compound & space group & theory & result \\
\hline
LaMg$_{4}$Pd & Pmma, orthorhombic & r²SCAN & mean atoms-in-molecules (AIM) charge on La 1.05 e; mean atoms-in-molecules (AIM) charge on Mg 0.73 e; mean atoms-in-molecules (AIM) charge on Pd -3.99 e \\
Pb2CrCl6 & P21/c & r²SCAN+U+rVV10 & mean atoms-in-molecules (AIM) charge on Pb 1.36 e; mean atoms-in-molecules (AIM) charge on Cr 1.39 e; mean atoms-in-molecules (AIM) charge on Cl -0.69 e \\
cubic perovskite AgNiF$_{3}$ & - & r²SCAN+U & mean atoms-in-molecules (AIM) charge on Ag 0.82 e; mean atoms-in-molecules (AIM) charge on Ni 1.50 e; mean atoms-in-molecules (AIM) charge on F -0.77 e \\
CsTl2(CO3)2 & P-1 & r²SCAN & mean atoms-in-molecules (AIM) charge on Cs 0.91 e; mean atoms-in-molecules (AIM) charge on Tl 0.95 e; mean atoms-in-molecules (AIM) charge on C 2.33 e; mean atoms-in-molecules (AIM) charge on O -1.25 e \\
Pr$_{3}$Au$_{6}$Sn$_{5}$ & Pmmn, orthorhombic & r²SCAN & mean atoms-in-molecules (AIM) charge on Pr 1.58 e; mean atoms-in-molecules (AIM) charge on Au -0.92 e; mean atoms-in-molecules (AIM) charge on Sn 0.15 e \\
CuAsTeO$_{6}$ & P$\bar{3}$1c, trigonal & r²SCAN+U & mean atoms-in-molecules (AIM) charge on Cu 0.87 e; mean atoms-in-molecules (AIM) charge on As 2.81 e; mean atoms-in-molecules (AIM) charge on Te 3.35 e; mean atoms-in-molecules (AIM) charge on O -1.17 e \\
Zn$_{12}$Sn & I4/mmm, tetragonal & r²SCAN & mean atoms-in-molecules (AIM) charge on Zn -0.02 e; mean atoms-in-molecules (AIM) charge on Sn 0.29 e \\
Ni6GaSn & P4/mmm & r²SCAN & mean atoms-in-molecules (AIM) charge on Ni -0.17 e; mean atoms-in-molecules (AIM) charge on Ga 0.45 e; mean atoms-in-molecules (AIM) charge on Sn 0.58 e \\